Relaxed structures from a DFT study of C on O's site in HfZrO4 (Pc)

They can include metastable forms and reference structures, such as a clean host or a free molecule. Learned potentials proposed many of the starting structures, and made any amorphous part.

A periodic cell (CHf24O95Zr24), relaxed in HSE06:
144
Lattice="-5.2731 -10.1022 5.0861 -5.25 5.0511 -10.1482 5.2808 -5.0511 -10.1641" pbc="T T T"
Zr -0.151 -1.212 -17.78
O -1.427 -4.853 -16.488
O -1.384 0.175 -16.498
O -0.712 -2.218 -15.961
Hf -2.561 -6.203 -15.274
Hf -4.952 -8.859 -15.188
Hf 0.174 -3.899 -15.207
Hf -2.431 -1.168 -15.233
O -3.777 -5.035 -13.986
O -1.161 -5.032 -13.951
O -3.804 -0.163 -13.963
O -1.176 0.171 -13.964
C -4.059 -7.644 -13.555
O -2.552 -7.311 -13.497
O -1.891 -2.208 -13.458
O 0.703 -2.895 -13.413
O -4.553 -2.803 -13.407
Zr -5.39 -6.175 -12.681
Zr 2.521 -3.862 -12.675
Zr -2.757 -3.836 -12.651
Zr -0.128 -1.182 -12.694
Zr -2.771 1.186 -12.687
Zr -2.785 -9.15 -12.62
Zr -0.054 -6.178 -12.615
O 3.827 -4.927 -11.457
O -4.043 -10.339 -11.394
O -1.352 -9.991 -11.35
O -4.01 -5.231 -11.396
O 1.23 -5.208 -11.394
O -1.384 -4.87 -11.407
O -4.032 -0.179 -11.406
O -1.396 0.18 -11.421
O -0.745 -7.278 -10.952
O -5.955 -7.233 -10.869
O -3.343 -2.847 -10.858
O 1.921 -2.847 -10.881
O -5.966 -2.172 -10.87
O -0.717 -2.193 -10.889
O -3.341 2.183 -10.871
O -3.287 -8 -10.741
Hf 2.842 -6.22 -10.156
Hf -2.436 -11.328 -10.111
Hf -5.064 -8.911 -10.137
Hf 0.185 -8.935 -10.148
Hf -2.447 -6.256 -10.142
Hf -5.077 -3.86 -10.133
Hf 0.188 -3.842 -10.127
Hf -2.442 -1.163 -10.141
Hf -5.078 1.165 -10.132
O -3.819 -10.305 -8.87
O -1.174 -9.94 -8.861
O -3.81 -5.231 -8.874
O 1.472 -5.214 -8.887
O -6.432 -4.889 -8.871
O -1.171 -4.882 -8.883
O 4.117 -4.842 -8.896
O -3.815 -0.192 -8.865
O -6.451 0.173 -8.87
O -1.18 0.175 -8.89
O -1.912 -12.298 -8.353
O 0.714 -7.898 -8.381
O 3.351 -7.229 -8.369
O -7.166 -2.197 -8.376
O -1.901 -2.198 -8.355
O -4.563 -7.94 -8.311
O -7.183 -7.234 -8.334
O -1.906 -7.23 -8.333
O -4.557 -2.871 -8.319
O 0.751 -2.85 -8.349
O -4.564 2.144 -8.32
Zr -0.131 -11.314 -7.61
Zr -2.77 -8.923 -7.612
Zr 2.479 -8.902 -7.619
Zr -5.401 -6.242 -7.595
Zr -0.137 -6.224 -7.602
Zr -8.039 -3.885 -7.647
Zr -2.781 -3.868 -7.603
Zr 2.514 -3.866 -7.62
Zr -5.436 -1.193 -7.578
Zr -0.144 -1.179 -7.612
Zr -2.79 1.182 -7.592
O -4.031 -10.291 -6.335
O 1.192 -10.256 -6.342
O -1.408 -9.918 -6.33
O -9.291 -5.221 -6.325
O -4.04 -5.234 -6.329
O 1.231 -5.211 -6.345
O -6.671 -4.873 -6.327
O -1.41 -4.85 -6.338
O -4.064 -0.196 -6.308
O -1.418 0.16 -6.348
O -8.631 -2.81 -5.992
O -0.746 -12.341 -5.876
O -3.342 -7.907 -5.798
O 1.89 -7.865 -5.85
O -5.978 -7.254 -5.787
O -0.724 -7.207 -5.799
O -3.373 -2.854 -5.788
O 1.932 -2.847 -5.816
O -6.044 -2.193 -5.764
O -0.717 -2.194 -5.803
O -3.361 2.163 -5.773
Hf -2.424 -11.279 -5.077
Hf -5.069 -8.937 -5.076
Hf 0.172 -8.874 -5.061
Hf -7.709 -6.253 -5.078
Hf -2.46 -6.211 -5.072
Hf -5.113 -3.865 -5.079
Hf 0.187 -3.863 -5.073
Hf -2.452 -1.181 -5.066
O -3.812 -10.294 -3.807
O -1.204 -9.888 -3.812
O -9.122 -5.343 -3.789
O -3.846 -5.206 -3.801
O -6.482 -4.881 -3.781
O -1.205 -4.855 -3.813
O -3.796 -0.174 -3.775
O -1.179 0.167 -3.818
O -1.803 -12.322 -3.302
O -4.558 -7.93 -3.279
O -1.942 -7.209 -3.268
O -4.684 -2.851 -3.266
O 0.699 -2.868 -3.265
O -1.953 -2.189 -3.267
O -7.197 -7.238 -3.248
Zr -2.78 -8.908 -2.536
Zr -5.406 -6.265 -2.514
Zr -0.166 -6.206 -2.532
Zr -2.807 -3.863 -2.527
Zr -0.159 -1.179 -2.516
O -4.038 -10.289 -1.269
O -4.048 -5.227 -1.252
O -1.436 -4.846 -1.258
O -1.424 -9.866 -1.224
O -3.366 -7.891 -0.752
O -3.389 -2.817 -0.756
O -6.005 -7.296 -0.741
O -0.717 -2.207 -0.711
Hf -2.441 -11.28 0.005
Hf -5.085 -8.947 -0.007
Hf -2.456 -6.232 0.004
O -3.832 -10.299 1.261
O -3.823 -5.214 1.275
O -4.558 -7.912 1.735

A periodic cell (CHf24O95Zr24, charge +2), relaxed in HSE06:
144
Lattice="-5.2731 -10.1022 5.0861 -5.25 5.0511 -10.1482 5.2808 -5.0511 -10.1641" pbc="T T T"
Zr -0.044 -1.337 -17.597
O -1.373 -4.848 -16.503
O -1.398 0.059 -16.434
O -0.71 -2.264 -15.906
Hf -2.423 -6.202 -15.244
Hf 0.225 -3.933 -15.202
Hf -2.461 -1.2 -15.17
O -1.187 -4.896 -13.955
O -3.831 -5.254 -13.947
O -3.822 -0.181 -13.936
O -1.178 0.178 -13.938
O -4.843 -8.004 -13.358
O -2.022 -7.251 -13.425
O -4.536 -2.88 -13.434
O 0.747 -2.876 -13.44
O -1.901 -2.193 -13.393
Zr -2.786 -8.96 -12.679
Zr -0.164 -6.253 -12.669
Zr -2.756 -3.865 -12.661
Zr 2.497 -3.86 -12.676
Zr -0.127 -1.196 -12.683
Zr -2.762 1.184 -12.671
Zr -5.387 -6.081 -12.612
O -4.029 -10.254 -11.394
O -1.427 -9.92 -11.436
O -4.04 -5.192 -11.382
O 1.217 -5.243 -11.407
O -1.412 -4.879 -11.402
O -4.027 -0.192 -11.411
O -1.386 0.182 -11.403
O 3.865 -4.883 -11.312
O -6.051 -7.281 -10.96
O -3.382 -7.867 -10.922
O -0.723 -7.265 -10.897
O -3.334 -2.844 -10.874
O 1.93 -2.823 -10.933
O -5.972 -2.184 -10.87
O -0.689 -2.197 -10.872
O -3.344 2.183 -10.863
Hf 0.177 -8.938 -10.172
Hf 2.755 -6.306 -10.202
Hf -5.072 1.16 -10.165
Hf -2.443 -11.291 -10.143
Hf -5.099 -8.912 -10.144
Hf -2.429 -6.231 -10.131
Hf -5.053 -3.819 -10.097
Hf 0.242 -3.846 -10.111
Hf -2.427 -1.176 -10.144
O -3.823 -10.27 -8.89
O -1.184 -9.911 -8.91
O -3.783 -5.205 -8.871
O 1.598 -5.148 -8.877
O -6.436 -4.877 -8.885
O -1.115 -4.888 -8.873
O -3.823 -0.197 -8.882
O -6.471 0.223 -8.878
O -1.182 0.183 -8.873
O -1.91 -12.29 -8.376
O -4.544 -7.889 -8.385
O 0.793 -7.854 -8.421
O -1.886 -7.237 -8.356
O 3.429 -7.053 -8.365
O -7.162 -2.17 -8.36
O -7.179 -7.23 -8.339
O -4.545 -2.859 -8.314
O 0.758 -2.822 -8.335
O -1.905 -2.188 -8.346
O -4.553 2.129 -8.339
Zr -0.127 -11.263 -7.655
Zr -2.789 -8.897 -7.634
Zr 2.503 -8.88 -7.63
Zr -5.402 -6.23 -7.585
Zr -0.125 -6.234 -7.591
Zr -8.006 -3.87 -7.642
Zr -2.762 -3.857 -7.582
Zr -5.411 -1.158 -7.604
Zr -0.144 -1.183 -7.603
Zr -2.762 1.161 -7.613
Zr 2.473 -3.86 -7.43
O -4.028 -10.27 -6.352
O 1.255 -10.249 -6.368
O -1.393 -9.876 -6.372
O -9.256 -5.279 -6.392
O -4.042 -5.23 -6.331
O 1.201 -5.237 -6.296
O -6.666 -4.855 -6.335
O -1.413 -4.876 -6.328
O -4.013 -0.194 -6.325
O -1.406 0.194 -6.305
O -0.706 -12.243 -5.904
O -3.403 2.243 -5.864
O -3.368 -7.9 -5.826
O 1.91 -7.895 -5.841
O -0.718 -7.25 -5.815
O -5.997 -7.242 -5.794
O -3.349 -2.868 -5.774
O -8.579 -2.829 -5.82
O -5.975 -2.168 -5.786
O -0.724 -2.199 -5.797
O 1.885 -2.845 -5.72
Hf 0.237 -13.93 -5.285
Hf -2.451 -11.227 -5.171
Hf -5.09 -8.923 -5.074
Hf 0.184 -8.921 -5.085
Hf -7.738 -6.221 -5.07
Hf -2.464 -6.237 -5.079
Hf -5.101 -3.869 -5.074
Hf -2.447 -1.189 -5.055
Hf 0.143 -3.878 -5.04
O -3.797 -10.295 -3.82
O -1.212 -9.952 -3.818
O -9.211 -5.207 -3.826
O -3.857 -5.248 -3.815
O -6.505 -4.874 -3.809
O -1.217 -4.888 -3.801
O -3.821 -0.187 -3.785
O -1.188 0.17 -3.756
C -0.935 -13.608 -3.479
O -1.797 -12.433 -3.461
O -4.574 -7.929 -3.271
O -7.225 -7.221 -3.258
O -1.926 -7.246 -3.281
O -4.6 -2.883 -3.258
O -1.94 -2.201 -3.26
O 0.693 -2.887 -3.241
Zr -2.806 -3.902 -2.561
Zr -2.814 -8.903 -2.536
Zr -5.444 -6.245 -2.538
Zr -0.154 -6.244 -2.529
Zr -0.16 -1.226 -2.521
O -4.044 -10.285 -1.262
O -1.409 -9.911 -1.27
O -4.068 -5.239 -1.266
O -1.427 -4.875 -1.269
O -3.374 -2.874 -0.763
O -3.363 -7.907 -0.722
O -5.996 -7.242 -0.719
O -0.741 -2.208 -0.722
Hf -2.461 -11.259 0.032
Hf -5.097 -8.93 0.021
Hf -2.465 -6.222 -0.001
O -3.829 -10.265 1.253
O -3.825 -5.196 1.266
O -4.55 -7.92 1.824

A periodic cell (CHf24O95Zr24, charge +5, net moment 1 μB), relaxed in HSE06:
144
Lattice="-5.2731 -10.1022 5.0861 -5.25 5.0511 -10.1482 5.2808 -5.0511 -10.1641" pbc="T T T"
Zr -0.108 -1.168 -17.736
O -1.406 -4.928 -16.458
O -1.367 0.163 -16.501
O -0.763 -2.233 -16.025
Hf 0.161 -3.9 -15.27
Hf -2.5 -6.256 -15.207
Hf -2.436 -1.17 -15.187
O -3.844 -5.246 -13.96
O -1.224 -4.867 -13.976
O -1.175 0.175 -13.975
O -3.832 -0.175 -13.775
O -4.542 -7.933 -13.421
O -1.923 -7.226 -13.411
O -4.54 -2.877 -13.433
O 0.679 -2.89 -13.434
O -1.911 -2.192 -13.423
Zr -2.744 -3.913 -12.783
Zr -2.772 -8.925 -12.686
Zr -5.402 -6.247 -12.689
Zr -0.152 -6.242 -12.715
Zr 2.472 -3.848 -12.744
Zr -0.124 -1.183 -12.721
Zr -2.73 1.301 -12.674
O 1.253 -5.259 -11.46
O -4.005 -10.293 -11.398
O -1.356 -9.918 -11.405
O -3.982 -5.158 -11.4
O -1.408 -4.832 -11.423
O 3.859 -4.818 -11.442
O -1.443 0.145 -11.414
O -3.33 -7.906 -10.882
O -5.956 -7.207 -10.869
O -0.68 -7.221 -10.883
O 1.917 -2.866 -10.906
O -3.517 -2.541 -10.898
O -0.703 -2.266 -10.892
O -3.482 2.047 -10.876
O -5.717 -2.148 -10.785
C -4.488 -1.603 -10.841
Hf -5.069 -8.908 -10.151
Hf -2.395 -6.25 -10.154
Hf 2.818 -6.186 -10.213
Hf 0.239 -3.944 -10.155
Hf -2.417 -11.187 -10.086
Hf 0.218 -8.889 -10.134
O -4.146 -0.543 -10.105
Hf -5.107 -4.11 -10.024
Hf -2.072 -1.187 -9.995
Hf -5.321 1.453 -9.915
O -3.82 -10.269 -8.867
O -1.152 -9.92 -8.871
O -3.813 -5.263 -8.869
O 1.466 -5.261 -8.873
O -1.178 -4.877 -8.889
O 4.062 -4.926 -8.887
O -6.449 -4.958 -8.823
O -6.402 0.067 -8.807
O -1.173 0.194 -8.815
O 3.609 -7.454 -8.612
O -4.55 -7.928 -8.356
O -7.174 -7.245 -8.379
O -4.503 -2.86 -8.409
O 0.737 -2.889 -8.365
O -7.162 -2.276 -8.391
O -1.906 -12.261 -8.342
O 0.791 -7.886 -8.337
O -1.882 -7.246 -8.339
O -1.856 -2.186 -8.268
O -4.377 2.115 -8.256
Zr -0.151 -11.294 -7.562
Zr -2.78 -8.91 -7.592
Zr 2.505 -8.905 -7.563
Zr -0.139 -6.232 -7.585
Zr -8.069 -3.892 -7.565
Zr -2.771 -3.889 -7.582
Zr 2.503 -3.871 -7.614
Zr -5.4 -6.302 -7.544
Zr -5.477 -1.323 -7.483
Zr -0.05 -1.226 -7.525
Zr -2.525 1.468 -7.26
O -3.981 -0.112 -6.581
O -1.416 -4.871 -6.358
O -4.07 -10.281 -6.317
O 1.222 -10.275 -6.33
O -1.429 -9.907 -6.316
O -9.326 -5.269 -6.327
O -4.05 -5.23 -6.326
O 1.245 -5.234 -6.269
O -6.692 -4.91 -6.311
O -1.325 0.122 -6.288
O -6.092 -7.335 -5.863
O -3.409 -2.825 -5.853
O -0.716 -12.28 -5.778
O -3.407 -7.868 -5.84
O 1.91 -7.897 -5.81
O -0.73 -7.218 -5.755
O -8.654 -2.874 -5.812
O 1.918 -2.829 -5.847
O -6.041 -2.242 -5.775
O -0.704 -2.215 -5.782
O -3.393 2.251 -5.638
Hf 0.153 -13.992 -5.07
Hf -2.463 -11.299 -5.068
Hf 0.153 -8.929 -5.078
Hf -7.769 -6.257 -5.082
Hf -2.495 -6.201 -5.121
Hf 0.207 -3.839 -5.061
Hf -2.457 -1.2 -5.092
Hf -5.062 -8.904 -5.047
Hf -5.099 -3.905 -5.036
O -1.255 -4.812 -3.878
O -3.875 -0.189 -3.907
O -3.836 -10.294 -3.788
O -1.212 -9.917 -3.782
O -9.117 -5.262 -3.792
O -3.839 -5.222 -3.797
O -6.491 -4.864 -3.807
O -1.214 0.22 -3.824
O -1.909 -12.29 -3.259
O -4.53 -7.901 -3.289
O -7.126 -7.192 -3.347
O -1.948 -7.23 -3.302
O -4.558 -2.875 -3.267
O 0.741 -2.826 -3.313
O -1.941 -2.166 -3.311
Zr -0.285 -6.238 -2.78
Zr -0.175 -1.141 -2.597
Zr -2.8 -8.939 -2.544
Zr -5.396 -6.184 -2.55
Zr -2.782 -3.833 -2.516
O -1.325 -4.925 -1.278
O -3.994 -10.254 -1.237
O -1.388 -9.866 -1.218
O -4.036 -5.235 -1.224
O -6.153 -7.402 -0.912
O -0.784 -2.139 -0.861
O -3.298 -7.855 -0.738
O -3.333 -2.866 -0.734
Hf -2.461 -11.277 -0.011
Hf -5.053 -8.906 0.029
Hf -2.498 -6.167 0.064
O -3.831 -10.259 1.267
O -3.792 -5.198 1.3
O -4.558 -7.878 1.771

A periodic cell (CHf24O95Zr24, charge +6), relaxed in HSE06:
144
Lattice="-5.2731 -10.1022 5.0861 -5.25 5.0511 -10.1482 5.2808 -5.0511 -10.1641" pbc="T T T"
Zr -0.098 -1.138 -17.688
O -1.348 -4.843 -16.608
O -1.376 0.187 -16.492
O -0.689 -2.163 -15.935
Hf -2.424 -6.224 -15.324
Hf 0.204 -3.858 -15.242
Hf -2.456 -1.194 -15.214
O -3.84 -5.304 -14.027
O -1.231 -4.855 -14.026
O -1.234 0.195 -13.956
O -3.916 -0.211 -13.912
O -1.851 -7.282 -13.553
O -4.571 -2.982 -13.523
O -4.529 -7.922 -13.386
O 0.702 -2.905 -13.41
O -1.961 -2.181 -13.417
Zr -2.784 -3.924 -12.779
Zr -5.399 -6.225 -12.69
Zr -0.188 -6.174 -12.741
Zr 2.476 -3.902 -12.666
Zr -0.187 -1.218 -12.707
Zr -2.791 1.206 -12.679
Zr -2.709 -8.86 -12.623
Zr -5.02 -1.477 -12.358
O -3.983 -10.269 -11.389
O -1.29 -9.92 -11.357
O 1.211 -5.274 -11.408
O -4.019 -5.176 -11.405
O 3.869 -4.971 -11.397
O -1.428 -4.806 -11.427
O -1.424 0.183 -11.411
O -4.036 -0.046 -11.311
O -3.573 -2.632 -11.124
O -0.828 -7.188 -11.038
O -3.365 -7.878 -10.899
O -5.984 -7.235 -10.884
O 1.909 -2.898 -10.863
O -0.761 -2.202 -10.859
O -3.418 2.321 -10.896
O 1.695 -7.905 -10.662
O -6.111 -2.179 -10.748
Hf -2.478 -6.183 -10.166
Hf 0.174 -3.873 -10.15
Hf -2.461 -11.302 -10.139
Hf -5.096 -8.922 -10.147
Hf 2.8 -6.18 -10.067
Hf -5.102 -3.897 -10.093
Hf -2.432 -1.15 -10.137
Hf -5.026 1.298 -10.021
Hf -0.162 -8.619 -9.814
O -6.537 0.094 -9.116
O -3.885 -10.335 -8.894
O 1.443 -5.235 -8.855
O 4.094 -4.894 -8.877
O -3.833 -0.145 -8.852
O -1.203 0.186 -8.885
O -1.302 -10.011 -8.826
O -3.816 -5.223 -8.827
O -6.464 -4.874 -8.849
O -1.209 -4.903 -8.826
O -1.717 -7.447 -8.593
O -1.897 -12.359 -8.362
O -4.507 -7.903 -8.383
O 3.445 -7.284 -8.41
O -4.495 -2.85 -8.38
O -1.924 -2.202 -8.389
O -7.173 -7.222 -8.329
O 0.724 -2.907 -8.335
O -4.496 2.239 -8.333
O 0.745 -7.858 -8.156
O -7.114 -2.236 -8.124
Zr -2.837 -9.019 -7.657
Zr 2.498 -8.927 -7.699
Zr -0.155 -1.231 -7.655
Zr -5.368 -1.149 -7.651
Zr -0.189 -11.34 -7.626
Zr -5.412 -6.27 -7.57
Zr -2.774 -3.832 -7.559
Zr 2.531 -3.849 -7.626
Zr -2.763 1.158 -7.57
Zr -0.114 -6.15 -7.53
Zr -8.05 -3.958 -7.517
O 1.266 -10.331 -6.456
O -4.055 -10.33 -6.355
O -1.401 -9.959 -6.349
O -9.328 -5.229 -6.299
O 1.27 -5.219 -6.317
O -6.647 -4.848 -6.281
O -4.013 -0.175 -6.342
O -1.364 0.184 -6.345
O -4.033 -5.252 -6.221
O -1.372 -4.873 -6.18
O -0.726 -12.35 -5.85
O -3.401 -7.961 -5.932
O -0.723 -2.205 -5.862
O 1.943 -7.95 -5.808
O -6.003 -7.286 -5.823
O -0.774 -7.293 -5.825
O -8.631 -2.864 -5.816
O 1.941 -2.859 -5.807
O -3.355 -2.829 -5.822
O -5.923 -2.14 -5.787
O -3.345 2.186 -5.806
Hf -2.494 -6.372 -5.268
Hf 0.207 -8.998 -5.175
Hf -2.456 -11.303 -5.094
Hf -5.114 -8.973 -5.102
Hf 0.309 -3.77 -5.102
Hf -2.451 -1.142 -5.117
Hf 0.217 -13.957 -5.015
Hf -7.658 -6.208 -5.019
Hf -5.083 -3.753 -5.049
O -3.875 -10.313 -3.833
O -1.249 -9.864 -3.819
O -8.984 -5.178 -3.762
O -6.221 -4.966 -3.772
O -3.834 -0.193 -3.812
O -1.177 0.196 -3.782
O -3.092 -5.105 -3.717
O -4.422 -7.831 -3.393
O -1.854 -2.149 -3.404
O -1.904 -12.267 -3.291
O 0.709 -2.86 -3.318
O -7.138 -7.266 -3.244
O -1.955 -6.973 -3.15
O -4.478 -2.864 -3.214
C -2.438 -5.762 -2.678
Zr -2.833 -9.059 -2.534
Zr -0.142 -1.162 -2.542
Zr -5.491 -6.372 -2.445
O -1.33 -5 -2.343
Zr -2.761 -3.379 -2.218
O -3.33 -5.686 -1.635
O -4.011 -10.372 -1.301
O -1.391 -9.911 -1.253
O -1.044 -2.506 -0.968
O -3.382 -8.081 -0.783
O -5.977 -7.28 -0.709
Hf -2.413 -11.271 0.023
Hf -5.085 -9.022 -0.009
Hf -2.712 -6.568 0.36
O -3.996 -5.128 1.086
O -3.865 -10.289 1.286
O -4.334 -7.75 1.581

A periodic cell (CHf24O95Zr24, charge +5, net moment 1 μB), relaxed in HSE06:
144
Lattice="-5.2731 -10.1022 5.0861 -5.25 5.0511 -10.1482 5.2808 -5.0511 -10.1641" pbc="T T T"
Zr -0.122 -1.134 -17.703
O -1.354 -4.844 -16.608
O -1.383 0.189 -16.491
O -0.687 -2.159 -15.932
Hf -2.428 -6.226 -15.316
Hf 0.204 -3.855 -15.243
Hf -2.461 -1.188 -15.208
O -3.839 -5.3 -14.018
O -1.224 -4.852 -14.023
O -1.231 0.198 -13.956
O -3.918 -0.208 -13.903
O -1.861 -7.272 -13.532
O -4.579 -2.977 -13.513
O -4.536 -7.928 -13.38
O 0.703 -2.902 -13.416
O -1.961 -2.175 -13.413
Zr -2.787 -3.919 -12.773
Zr -5.402 -6.23 -12.689
Zr -0.171 -6.172 -12.735
Zr 2.476 -3.905 -12.661
Zr -0.182 -1.218 -12.707
Zr -2.779 1.209 -12.675
Zr -2.717 -8.863 -12.629
Zr -5.043 -1.461 -12.367
O -3.988 -10.272 -11.392
O -4.028 -5.177 -11.403
O 1.171 -5.218 -11.388
O 3.901 -4.917 -11.398
O -1.448 -4.798 -11.417
O -1.415 0.186 -11.41
O -1.293 -9.913 -11.349
O -4.039 -0.048 -11.31
O -3.577 -2.631 -11.123
O -0.805 -7.173 -11.016
O -3.359 -7.88 -10.896
O -5.98 -7.234 -10.876
O 1.908 -2.88 -10.865
O -0.762 -2.194 -10.87
O -3.379 2.296 -10.861
O -6.113 -2.174 -10.747
O 1.694 -7.986 -10.517
Hf -2.476 -6.182 -10.165
Hf -2.458 -11.3 -10.136
Hf -5.092 -8.924 -10.149
Hf 2.771 -6.212 -10.143
Hf -5.105 -3.893 -10.096
Hf 0.161 -3.862 -10.137
Hf -2.437 -1.147 -10.146
Hf -5.009 1.292 -10.007
Hf -0.16 -8.619 -9.794
O -6.533 0.091 -9.114
O -3.883 -10.334 -8.895
O 1.424 -5.257 -8.852
O 4.081 -4.891 -8.883
O -1.205 0.196 -8.888
O -1.309 -10.018 -8.815
O -3.819 -5.221 -8.829
O -6.466 -4.869 -8.848
O -1.218 -4.899 -8.817
O -3.825 -0.152 -8.842
O -1.729 -7.438 -8.581
O -1.891 -12.368 -8.358
O -4.505 -7.903 -8.38
O 3.437 -7.282 -8.403
O -4.498 -2.848 -8.384
O -1.918 -2.208 -8.417
O -7.155 -7.218 -8.323
O 0.736 -2.897 -8.35
O -4.495 2.234 -8.312
O 0.697 -7.9 -8.077
O -7.117 -2.238 -8.118
Zr -2.836 -9.015 -7.652
Zr 2.495 -8.916 -7.706
Zr -0.149 -1.221 -7.674
Zr -0.182 -11.337 -7.617
Zr -5.406 -6.261 -7.57
Zr 2.52 -3.868 -7.638
Zr -2.771 -3.829 -7.564
Zr -5.368 -1.151 -7.639
Zr -2.759 1.164 -7.564
Zr -0.113 -6.145 -7.517
Zr -8.053 -3.966 -7.514
O -4.054 -10.323 -6.356
O 1.269 -10.335 -6.435
O -1.401 -9.951 -6.342
O -9.313 -5.251 -6.301
O 1.255 -5.201 -6.301
O -6.64 -4.846 -6.278
O -4.017 -0.169 -6.339
O -1.361 0.185 -6.344
O -4.031 -5.245 -6.223
O -1.38 -4.868 -6.173
O -3.395 -7.958 -5.922
O -0.714 -2.211 -5.937
O -0.714 -12.332 -5.826
O 1.952 -7.947 -5.788
O -5.988 -7.275 -5.814
O -0.768 -7.278 -5.791
O -8.628 -2.873 -5.808
O 1.933 -2.857 -5.802
O -3.364 -2.818 -5.845
O -5.925 -2.141 -5.776
O -3.333 2.182 -5.794
Hf -2.497 -6.362 -5.255
Hf 0.208 -8.99 -5.173
Hf -2.45 -11.304 -5.087
Hf -5.111 -8.967 -5.101
Hf 0.286 -3.741 -5.074
Hf -2.43 -1.159 -5.114
Hf 0.206 -13.974 -5.022
Hf -7.653 -6.205 -5.015
Hf -5.069 -3.748 -5.036
O -3.868 -10.301 -3.836
O -1.245 -9.859 -3.811
O -8.996 -5.184 -3.765
O -6.232 -4.95 -3.763
O -3.818 -0.202 -3.807
O -1.191 0.172 -3.785
O -3.152 -5.131 -3.715
O -1.714 -2.292 -3.555
O -4.431 -7.837 -3.375
O -1.911 -12.266 -3.277
O 0.776 -2.838 -3.308
O -7.134 -7.252 -3.228
O -4.477 -2.832 -3.22
O -1.963 -6.955 -3.134
C -2.464 -5.727 -2.669
Zr -2.83 -9.047 -2.529
Zr -0.168 -1.172 -2.542
Zr -5.478 -6.352 -2.44
O -1.347 -4.973 -2.359
Zr -2.745 -3.283 -2.169
O -3.336 -5.673 -1.611
O -4.013 -10.365 -1.305
O -1.396 -9.913 -1.248
O -0.977 -2.5 -0.951
O -3.379 -8.084 -0.766
O -5.965 -7.27 -0.703
Hf -2.417 -11.277 0.026
Hf -5.085 -9.021 -0.004
Hf -2.711 -6.562 0.366
O -4.011 -5.164 1.128
O -3.871 -10.292 1.282
O -4.346 -7.771 1.601
